Simulation summary

compound & case & theory & remark & result \\
\hline
amorphous In$_{2}$O$_{3}$ (a-In$_{2}$O$_{3}$) & O atom (bonded to 4 In; 3.19 Å from the defect) at an O vacancy (charge 0; the missing O was bonded to 3 In; nearest metals In at 1.5 Å, In at 1.8 Å, In at 3.0 Å, In at 3.6 Å and In at 3.7 Å) & r²SCAN & not checked against measurements; a learned potential made the glass; with the core hole its sign may differ & initial-state ΔBE(O 1s) vs. the O mean in the defect-free film -0.15 eV; initial-state O 1s core-level binding energy shift relative to the same atom in the defect-free structure 0.03 eV \\
amorphous In-Ga-Zn-O (In:Ga:Zn = 5:1:3) & O atom (bonded to 4 In; 3.02 Å from the defect) at interstitial H (charge +1; as a hydroxyl; nearest metals Zn at 2.3 Å, In at 2.6 Å, In at 2.7 Å, In at 2.7 Å and Zn at 3.0 Å) & r²SCAN & not checked against measurements; a learned potential made the glass; without the cell's charged background, about 0.2 eV higher per unit of positive charge; with the core hole its sign may differ & initial-state ΔBE(O 1s) vs. the O mean in the defect-free film 0.09 eV; initial-state O 1s core-level binding energy shift relative to the same atom in the defect-free structure 0.29 eV \\
amorphous In-Ga-Zn-O (In:Ga:Zn = 10:1:1) & O atom (bonded to 2 Ga and 1 Zn; 2.21 Å from the defect) at interstitial H (charge -1; as a hydroxyl; nearest metals Ga at 2.4 Å, In at 2.4 Å, Zn at 2.6 Å, In at 2.8 Å and In at 3.1 Å) & r²SCAN & not checked against measurements; a learned potential made the glass; metals trap two of the electrons, and in HSE06 such forms are almost never as stable as charge +1; includes a lasting rearrangement of the glass; without the cell's charged background, about 0.2 eV higher per unit of positive charge; with the core hole its sign may differ & initial-state ΔBE(O 1s) vs. the O mean in the defect-free film 0.52 eV; initial-state O 1s core-level binding energy shift relative to the same atom in the defect-free structure 0.10 eV \\
amorphous Ga2O3 & interstitial H (charge -1; with two electrons trapped on metals) & r²SCAN & not checked against measurements; a learned potential made the glass; without the cell's charged background, about 0.2 eV higher per unit of positive charge; with the core hole its sign may differ; most sites include a lasting rearrangement of the glass; most sites are probably less stable than at charge +1 & mean of 16 per-site averages of the initial-state O 1s XPS binding energy shift for non-hydroxyl oxygen within 4 Å of the defect, with respect to the same atoms in its absence -0.11 eV; initial-state O 1s core-level shift (CLS) in binding energy, averaged over non-OH O within a 4 Å radius of the defect versus the same atoms in the pristine host, lowest among 16 defect sites -0.32 eV; highest of 16 per-site averages of the initial-state O 1s XPS binding energy shift for non-hydroxyl oxygen within 4 Å of the defect, with respect to the same atoms in its absence 0.05 eV \\
a-InGaO (In:Ga = 1:1) & O atom (neighbours Ga at 1.86 Å (which has 4 O), Ga at 1.91 Å (5 O), In at 2.14 Å (5 O); 2.58 Å from the defect) at interstitial H (charge -1; as H on metal; nearest metals In at 1.8 Å, Ga at 2.1 Å, In at 2.3 Å, Ga at 3.3 Å and In at 3.4 Å) & r²SCAN & not checked against measurements; a learned potential made the glass; usually not the lowest form at this charge; without the cell's charged background, about 0.2 eV higher per unit of positive charge; with the core hole its sign may differ & initial-state ΔBE(O 1s) vs. the O mean in the defect-free film -0.74 eV; initial-state O 1s core-level binding energy shift relative to the same atom in the defect-free structure -0.73 eV \\
amorphous In-Ga-Zn-O (In:Ga:Zn = 1:3:6) & O atom (bonded to 1 In, 1 Ga and 1 Zn; 3.64 Å from the defect) at an O vacancy (charge 0; the missing O was bonded to 1 Ga and 2 Zn; nearest metals Zn at 1.6 Å, Ga at 1.6 Å, Zn at 2.2 Å, Zn at 2.6 Å and Ga at 3.3 Å) & r²SCAN & not checked against measurements; a learned potential made the glass; with the core hole its sign may differ & initial-state ΔBE(O 1s) vs. the O mean in the defect-free film -0.43 eV; initial-state O 1s core-level binding energy shift relative to the same atom in the defect-free structure 0.00 eV \\
amorphous In-Ga-Zn-O (In:Ga:Zn = 2:1:3) & O atom (bonded to 1 In and 3 Zn; 3.97 Å from the defect) at an O vacancy holding one H (charge +1; as H on metal; the missing O was bonded to 2 In and 2 Zn; nearest metals In at 1.9 Å, Zn at 1.9 Å, In at 2.4 Å, Zn at 2.4 Å and Zn at 3.7 Å) & r²SCAN & not checked against measurements; a learned potential made the glass; without the cell's charged background, about 0.2 eV higher per unit of positive charge; with the core hole its sign may differ & initial-state ΔBE(O 1s) vs. the O mean in the defect-free film -0.71 eV; initial-state O 1s core-level binding energy shift relative to the same atom in the defect-free structure -0.06 eV \\
a-InZnO (In:Zn = 1:2) & O atom (bonded to 2 In and 2 Zn; 3.15 Å from the defect) at an O vacancy (charge 0; the missing O was bonded to 1 In and 3 Zn; nearest metals In at 1.3 Å, Zn at 1.7 Å, Zn at 2.4 Å, Zn at 2.6 Å and Zn at 3.5 Å) & r²SCAN & not checked against measurements; a learned potential made the glass; with the core hole its sign may differ & initial-state ΔBE(O 1s) vs. the O mean in the defect-free film 0.11 eV; initial-state O 1s core-level binding energy shift relative to the same atom in the defect-free structure 0.15 eV \\
amorphous InGaZnO$_{4}$ (a-InGaZnO$_{4}$) & O atom (bonded to 2 In and 1 Zn; 2.97 Å from the defect) at an O vacancy holding two H (charge +2; as one H on metal and a hydroxyl; the missing O was bonded to 2 In, 1 Ga and 1 Zn; nearest metals In at 2.0 Å, Zn at 2.1 Å, Ga at 2.3 Å, In at 2.8 Å and Zn at 3.2 Å) & r²SCAN & not checked against measurements; a learned potential made the glass; without the cell's charged background, about 0.2 eV higher per unit of positive charge; with the core hole its sign may differ & initial-state ΔBE(O 1s) vs. the O mean in the defect-free film -0.27 eV; initial-state O 1s core-level binding energy shift relative to the same atom in the defect-free structure 0.37 eV \\
amorphous In-Ga-Zn-O (In:Ga:Zn = 2:1:1) & O atom (bonded to 3 In and 1 Ga; 3.58 Å from the defect) at interstitial H (charge -1; as a hydroxyl; nearest metals In at 2.7 Å, In at 2.8 Å, In at 2.9 Å, Ga at 2.9 Å and Ga at 2.9 Å) & r²SCAN & not checked against measurements; a learned potential made the glass; metals trap two of the electrons, and in HSE06 such forms are almost never as stable as charge +1; includes a lasting rearrangement of the glass; without the cell's charged background, about 0.2 eV higher per unit of positive charge; with the core hole its sign may differ & initial-state ΔBE(O 1s) vs. the O mean in the defect-free film 0.54 eV; initial-state O 1s core-level binding energy shift relative to the same atom in the defect-free structure 0.13 eV \\
amorphous In-Ga-Zn-O (In:Ga:Zn = 3:2:1) & O atom (bonded to 2 In and 1 Ga; 2.70 Å from the defect) at an O vacancy (charge 0; the missing O was bonded to 2 In and 1 Ga; nearest metals In at 1.8 Å, In at 2.3 Å, Ga at 2.6 Å, Ga at 3.0 Å and Ga at 3.3 Å) & r²SCAN & not checked against measurements; a learned potential made the glass; it may ionize in a larger cell; with the core hole its sign may differ & initial-state ΔBE(O 1s) vs. the O mean in the defect-free film 0.33 eV; initial-state O 1s core-level binding energy shift relative to the same atom in the defect-free structure 0.23 eV \\
a-InZnO (In:Zn = 1:3) & O atom (bonded to 2 In and 2 Zn; 2.97 Å from the defect) at an O vacancy holding one H (charge +1; as H on metal; the missing O was bonded to 2 In and 2 Zn; nearest metals In at 2.1 Å, Zn at 2.2 Å, In at 2.5 Å, Zn at 2.7 Å and Zn at 2.7 Å) & r²SCAN & not checked against measurements; a learned potential made the glass; without the cell's charged background, about 0.2 eV higher per unit of positive charge; with the core hole its sign may differ & initial-state ΔBE(O 1s) vs. the O mean in the defect-free film 0.40 eV; initial-state O 1s core-level binding energy shift relative to the same atom in the defect-free structure 0.11 eV \\
a-GaZnO (Ga:Zn = 1:2) & O atom (of a hydroxyl; neighbours Ga at 1.89 Å (which has 4 O), Ga at 2.05 Å (5 O); H at 1.008 Å; 1.01 Å from the defect) at interstitial H (charge -1; as a hydroxyl; nearest metals Ga at 2.3 Å, Ga at 2.5 Å, Ga at 2.6 Å, Zn at 3.1 Å and Zn at 3.1 Å) & r²SCAN & not checked against measurements; a learned potential made the glass; metals trap two of the electrons, and in HSE06 such forms are almost never as stable as charge +1; without the cell's charged background, about 0.2 eV higher per unit of positive charge; with the core hole its sign may differ & initial-state ΔBE(O 1s) vs. the O mean in the defect-free film 0.81 eV; initial-state O 1s core-level binding energy shift relative to the same atom in the defect-free structure 0.39 eV \\
amorphous In-Ga-Zn-O (In:Ga:Zn = 1:1:4) & O atom (bonded to 2 In and 2 Zn; 2.70 Å from the defect) at interstitial H (charge -1; as H on metal; nearest metals Zn at 1.7 Å, In at 1.8 Å, Zn at 2.6 Å, Ga at 3.2 Å and Zn at 3.2 Å) & r²SCAN & not checked against measurements; a learned potential made the glass; usually not the lowest form at this charge; without the cell's charged background, about 0.2 eV higher per unit of positive charge; with the core hole its sign may differ & initial-state ΔBE(O 1s) vs. the O mean in the defect-free film -0.22 eV; initial-state O 1s core-level binding energy shift relative to the same atom in the defect-free structure 0.00 eV \\
amorphous In-Ga-Zn-O (In:Ga:Zn = 4:2:3) & O atom (bonded to 1 In and 3 Zn; 3.07 Å from the defect) at an O vacancy holding one H (charge -1; as H on metal; the missing O was bonded to 3 In and 1 Zn; nearest metals In at 2.2 Å, In at 2.2 Å, Zn at 2.3 Å, In at 2.3 Å and Ga at 3.2 Å) & r²SCAN & not checked against measurements; a learned potential made the glass; it may ionize in a larger cell; metals trap two of the electrons, and in HSE06 such forms are almost never as stable as charge +1; without the cell's charged background, about 0.2 eV higher per unit of positive charge; with the core hole its sign may differ & initial-state ΔBE(O 1s) vs. the O mean in the defect-free film -0.19 eV; initial-state O 1s core-level binding energy shift relative to the same atom in the defect-free structure 0.35 eV \\
amorphous In-Ga-Zn oxide (In:Ga:Zn = 2:1:2) & O atom (bonded to 2 In, 1 Ga and 1 Zn; 3.52 Å from the defect) at interstitial H (charge +1; as a hydroxyl; nearest metals In at 2.5 Å, Ga at 2.7 Å, In at 2.7 Å, In at 2.9 Å and Ga at 2.9 Å) & r²SCAN & not checked against measurements; a learned potential made the glass; without the cell's charged background, about 0.2 eV higher per unit of positive charge; with the core hole its sign may differ & initial-state ΔBE(O 1s) vs. the O mean in the defect-free film 0.02 eV; initial-state O 1s core-level binding energy shift relative to the same atom in the defect-free structure 0.18 eV \\